First-principles data

clean Ir(111), ordered monolayer of the amine C18H39N (R-NH2 → RNH2*, R = octadecyl), 3.93 × 10¹⁴ molecules/cm², 1 per cell by r2SCAN+rVV10 on rev-vdW-DF2 geometries (remark: not checked against measurements; a thicker slab probably binds a little more strongly) => ΔE$_{rxn}$ per molecule (vs uncoated surface + gas, negative if favourable) -2.85 eV
uncovered (0001) surface of the hexagonal phase of La$_{2}$O$_{3}$, ordered monolayer of the carboxylic acid C5H10O2 (R-COOH → RCOO* + H*, R = butyl, H* on a surface anion), 3.74 × 10¹⁴ molecules/cm², 2 per cell by optB88-vdW on rev-vdW-DF2 geometries (remark: not checked against measurements; includes a rearrangement of the surface) => ΔE$_{rxn}$ per molecule (vs uncoated surface + gas, negative if favourable) -2.41 eV